First-principles data

| Formula | System | Method | Remark | ⁷¹Ga QCC (C_Q) [MHz] | EFG tensor asymmetry |
|---|---|---|---|---|---|
| low-density amorphous InGaZnO4 (5.53 g/cm³) | Ga atom (neighbours O at 1.83, 1.83 and 1.86 Å; H at 1.67 Å; nearest metal In at 3.03 Å; 1.67 Å from the defect) at an O vacancy holding two H (charge +2; as one H on metal and a hydroxyl; the missing O was bonded to 2 In, 1 Ga and 1 Zn; nearest metals Ga at 1.7 Å, Zn at 2.0 Å, In at 2.6 Å, In at 2.9 Å and Ga at 3.1 Å) | r²SCAN | such values missed their lab check; a learned potential made the glass | -15.5 | 0.62 |